Calculated properties

## beryllium copper lead selenide (BeCu₂PbSe₄) (I4̄2m, tetragonal)
PET-OMAD-S (machine-learned potential) results
wavenumber of the lowest-lying optical phonon at the Brillouin zone centre (negative if imaginary): 58.20 cm-1

## Rh-Co-Al compound RhCoAl (Fmmm, orthorhombic)
SevenNet-0 (machine-learned potential) results
remark: doubtful: it relaxed to a cell whose proportions differ from the given one's by over 8%
wavenumber of the lowest-lying optical phonon at the Brillouin zone centre (negative if imaginary): 38.59 cm-1

## As₄B₃Bi₂Ga₃ (P3m1, trigonal)
SevenNet-l3i5 (machine-learned potential) results
wavenumber of the lowest-lying optical phonon at the Brillouin zone centre (negative if imaginary): 22.65 cm-1

## Ni-Pd-In-Bi compound Ni₃PdInBi (P6̄m2, hexagonal)
HSE06 hybrid DFT results
wavenumber of the lowest-lying optical phonon at the Brillouin zone centre (negative if imaginary): -31.91 cm-1